Computed values

amorphous In-Ga oxide (In:Ga = 2:1), O atom (bonded to 3 In and 1 Ga; 2.85 Å from the defect) at an O vacancy holding one H (charge +1; as H on metal; the missing O was bonded to 2 In and 1 Ga; nearest metals Ga at 1.9 Å, In at 2.1 Å, In at 2.2 Å, In at 3.4 Å and In at 3.6 Å) / DFT (r2SCAN) (remark: such values missed their lab check; a learned potential made the glass) / ¹⁷O C_Q 2.34 MHz / electric-field-gradient (EFG) asymmetry η 0.69
tetragonal (P42/nmc) HfO2 with Ba on 3.12% of the cation sites and Mo on 3.12% of the cation sites, stress-free, one quasi-random Hf30BaMoO64 cell / r2SCAN+rVV10 (remark: not checked against measurements) / shortest pseudocubic lattice parameter 5.078 Å / middle pseudocubic lattice parameter 5.087 Å / longest pseudocubic lattice constant 5.222 Å
[WF(OH)4(H2O)]− in water, octahedral, triplet / ωB97M-V/SMD//B3LYP-D4 with no outer waters / highest occupied orbital eigenvalue εH -6.633 eV / E_LUMO (possibly a diffuse state) 0.775 eV / continuum solvation energy -337.7 kJ/mol / total dipole moment (COM origin) 7.89 D
an extra Rh atom in amorphous TeO2, charge 0, mean over cells / r2SCAN+rVV10 on r2SCAN geometries (remark: not checked against measurements; a learned potential made the glass; a lower path may be missing) / diffusion barrier for 10 Å of travel starting at the global-minimum site 2.09 eV
single-layer Al2Se3 with an α-In2Se3-type structure, uniform polarization reversal at fixed lattice, starting with the fourfold metal below and sixfold above, s is the path length over all atoms / r2SCAN+rVV10 (remark: not checked against measurements) / middle-anion height above the mean metal plane at s = 2.14 Å 0.05 Å / middle-anion height above the mean metal plane at s = 2.36 Å 0.00 Å
V_O with H and F added, near the amorphous HfO2/amorphous SiO2 interface, 1.2 Å into the amorphous HfO2 from interface 1 / hybrid DFT (HSE06) (remark: one site in one model; this method missed its lab check) / A_iso(177Hf) of the atom with the highest spin population, q = +1 133.0 MHz
rutile GeO2 (space group P42/mnm), Tc on Ge's site, net spin 1 μB at charge +2 and 2 μB at charge +1 / hybrid DFT (HSE06) (remark: such values missed their lab check) / Franck–Condon shift dFC in charge state +2, from the geometry of charge state +1 0.78 eV / Huang–Rhys factor on the q = +2 potential energy surface, starting from the q = +1 structure 11 / energy of the effective phonon mode at charge +2, 1D configuration coordinate for the +2/+1 transition 64 meV / Franck–Condon shift dFC in charge state +1, from the geometry of charge state +2 0.79 eV / Huang–Rhys factor on the q = +1 potential energy surface, starting from the q = +2 structure 11 / energy of the effective phonon mode at charge +1, 1D configuration coordinate for the +2/+1 transition 65 meV
pristine (001) facet of m-HfO2, N atom (bonded to 2 C and Si, and to Hf of the surface) of intact adsorbed SiMe2(NMe2)2, coverage 0.95 per nm² / r2SCAN ΔSCF on r2SCAN+rVV10 geometries (remark: its lab check passed, but had no case like this; the surface is metastable, as it has a lower form; a bond of the surface opens) / binding energy Eb of the nitrogen 1s level with respect to the vacuum level of the surface without adsorbates (calibrated to one measured line) 404.98 eV
tetragonal (P42/nmc) Hf0.25Zr0.75O2 with Ga on 6.25% of the cation sites and compensating vacancies on 1.56% of the O sites, stress-free, one quasi-random Zr23Hf7Ga2O63 cell / r2SCAN+rVV10 (remark: this method missed its lab check) / average low-frequency dielectric constant at constant strain 47.3 / smallest principal value of εr^S (static) 18.8 / second-largest principal static permittivity at constant strain 52.1 / largest principal low-frequency dielectric constant, clamped (fixed strain) 70.9
amorphous InGaZnO_x (In/Ga/Zn molar ratio 1/4/1), Ga atom (bonded to 4 O and 1 H; to 5 O without the defect; 1.77 Å from the defect) at an O vacancy holding two H (charge 0; as two H on metals; the missing O was bonded to 1 In, 1 Ga and 1 Zn; nearest metals Zn at 2.1 Å, Ga at 2.2 Å, In at 2.6 Å, Ga at 2.8 Å and Zn at 3.1 Å) / HSE06 on r2SCAN geometries (remark: such values missed their lab check; a learned potential made the glass) / ⁷¹Ga quadrupolar coupling constant C_Q 11.2 MHz
HfZrO4 (space group Pc), La on Hf's site next to La on Zr's site, polar orthorhombic phase, Hf and Zr in alternate (001) planes, charge -1, spin 1/2, about C1 symmetry, nucleus: Zr with 7 O at 2.03 to 2.26 Å, 2.26 Å from the atom with the most spin / r2SCAN on HSE06 geometries (remark: this charge is never the stable one; the defect's images may have set the spin's place; the isotropic part is numerically unsure by about 3 MHz; the isotropic part lacks core polarization; in a test radical the isotropic part was over 25% off the all-electron value) / isotropic ⁹¹Zr HFCC 4.15 MHz
hydroxylated (101) surface of α-cristobalite SiO2, 4.9 OH nm⁻², all single silanols, reaction O-Cu(acac)* + N2H4 → O-Cu(NHNH2)* + Hacac (co-reactant's ligand exchange; following O-H* + Cu(acac)2 → O-Cu(acac)* + Hacac; the grafted Cu is bonded to one O of the surface), 1.63 nm² cell / transition-state theory on HSE06-D3(BJ)//r2SCAN+rVV10 (remark: r2SCAN+rVV10 missed its lab check on barriers; the products lie above the transition state) / lg(r/s⁻¹) per free surface site, gas → TS, 1 Torr, 300 °C -2.2 / lg(r/s⁻¹) per free surface site, gas → TS, 1 Torr, 400 °C -1.6 / log10(k/s⁻¹) from the adsorbed state at 100 °C -9.5 / log10(k/s⁻¹) from the adsorbed state at 200 °C -4.8 / log10(k/s⁻¹) from the adsorbed state at 300 °C -1.6 / log10(k/s⁻¹) from the adsorbed state at 400 °C 0.6
reduced-density amorphous InGaZnO4 (ρ = 4.75 g cm⁻³), O atom (neighbours Zn at 1.96 Å (which has 4 O), In at 2.17 Å (5 O), In at 2.18 Å (6 O), In at 2.27 Å (5 O)), defect-free, quenched sample 8, 1 eV broadening, energy scale calibrated to ZnO's measured peak / r2SCAN with a full core hole (remark: not checked against measurements; a learned potential made the glass) / O K-edge absorption cross section at the 1st of 3 peaks 1.04 Mb / σ_abs at O K-edge peak 2 of 3 0.77 Mb / oxygen K-edge X-ray absorption cross section at peak 3 of 3 0.82 Mb
hexacoordinate site on the (100) face of ScF3, ligand transfer F* + TiCl4 → Cl* + TiFCl3, which hands Cl to a top Sc atom (originally bonded to 6 F), 1.62 nm² cell / r2SCAN+rVV10 (remark: not checked against measurements) / pre-reaction adsorption energy, negative for a bound state -1.74 eV / reaction energy from the separated reactants to the separated products -0.17 eV / E(adsorbed products) − E(separated reactants) -0.95 eV / desorption energy of the gaseous reaction product 0.78 eV
Zn-doped GaAlAs2 (P-4m2, 3.12% of Ga sites substituted, 3.4×10²⁰ cm⁻³), ordered alloy, periodic array of neutral dopants, at the undoped r2SCAN lattice, no spin-orbit coupling / DFT (r2SCAN) (remark: not checked against measurements) / number of free holes per dopant atom 1
InP (space group F-43m, no. 216), Ni_i at the 30° P-core Shockley partial, Burgers vector 1/6⟨112⟩, line along ⟨110⟩, glide plane (111), core structure: glide set, with its core atoms paired along the line, one defect per 16.7 Å of line / DFT (r2SCAN) (remark: this method missed its lab check in Si) / binding energy to the dislocation in charge state 0 (positive = attractive) 0.82 eV